Calculated properties

Calculations on Ag2SnTeO6 (C2/m) with r²SCAN yield a shortest Te–O distance of 1.94 Å, a shortest Sn–O distance of 2.07 Å and a shortest Ag–O distance of 2.28 Å. Calculations on Ba6PtS (R-3) with r²SCAN yield a shortest Ba–Pt distance of 3.16 Å and a shortest Ba–S distance of 3.21 Å. With r²SCAN, we obtain for orthorhombic CuAu<sub>2</sub>Al<sub>2</sub> (Pmmn) a shortest Au–Al distance of 2.54 Å and a shortest Cu–Au distance of 2.62 Å. With r²SCAN, we obtain for tetragonal Ba<sub>2</sub>CaMg<sub>3</sub>Sn<sub>4</sub> (P-4m2) a shortest Mg–Sn distance of 2.80 Å, a shortest Ca–Sn distance of 3.08 Å and a shortest Ba–Mg distance of 3.77 Å.